Simulation summary

Calculations on B1 Cu1 F5 (C2/m) with r2SCAN+U+rVV10 (remark: the magnetic order is undecided) yield a magnetic moment of 0.14 μB per atom.
Calculations on Ba2Ge (barium germanide) (Pnma) with DFT-r2SCAN yield a calculated Eg (direct) of 0.19 eV.
With the bands' velocities (r2SCAN, with PBEsol's spin-orbit correction), we obtain for HfNb2C3 (hafnium niobium carbide) (P-3m1) (spin-orbit: if heavy) a r²SCAN intraband plasma frequency with spin-orbit coupling correction, if any of 5.32 eV.
Calculations on niobium hemicarbide (P-3m1) (spin-orbit: if heavy) with DFT-r2SCAN yield a r2SCAN resistivity of a square wire of width 8 nm at 300 K, including any spin-orbit correction of 50.9 μΩ-cm.
Measurements on InN (P63mc) find a cohesive energy of 3.86 eV per atom (heats of formation). Measurements on InN (hexagonal, P63mc) find a density of 6.89 g/cm³. Calculations on rock-salt indium mononitride (Fm-3m) with DFT-r2SCAN yield a density ρ of 8.48 g/cm³, an E_compound − E_competing phases of 169 meV/atom and an atomisation energy per atom of 3.52 eV per atom.
With r2SCAN+rVV10, we obtain for Sr2LaO3 (Immm) a modulus of elasticity in shear of 62 GPa and a modulus of elasticity of 156 GPa.
With DFT-r2SCAN, we obtain for the (001) surface of TiFe2BeSi2 (titanium iron beryllium silicide) (C2/m) an E_vac − EF of 4.38 eV.
Calculations on alpha-aluminum(III) oxide (R-3c) with DFT-r2SCAN yield a lattice thermal conductivity along the most conductive direction at 300 K (BTE, r2SCAN) of 38.19 W/m·K.
With DFT-r2SCAN, we obtain for the β1-divanadium hydride(110) surface a surface energy of 2.41 J m-2.
Calculations on Au7InGa3Rh3O14 (P63) with DFT-HSE06 yield a calculated Eg (direct) of 2.19 eV and a calculated band gap with SOC of 1.61 eV.
With DFT-r2SCAN, we obtain for Rb4Hg3Zn3Ge2Se12 (C2/c) a V/N of 29.8 Å^3/atom.
With r2SCAN, Reuss's bound at 300 K, we obtain for UCoC2 (P4/nmm) a r2SCAN Reuss-averaged bulk modulus at 300 K of 197.6 GPa.
With DFT-r2SCAN, we obtain for MnTi4(PO4)6 (R-3) (remark: the magnetic order is undecided) a magnetic moment of 0.14 μB per atom.
Calculations on intermetallic DyLuZn2Ga2 (P3m1) with DFT-r2SCAN yield a resistivity ρ at 300 K of 17.1 μΩ-cm.
With Meep, on r2SCAN, we obtain for Hf4TiSnC4 (hafnium titanium tin carbide) (P6_3mc) an extinction ratio of the wire-grid polarizer at 248 nm of 32.0 dB and a TM transmittance of the wire grid at 248 nm of 44 %.
Calculations on Sn4P3H (R-3m) with r2SCAN+rVV10 yield a heat of formation of 0.11 eV per atom.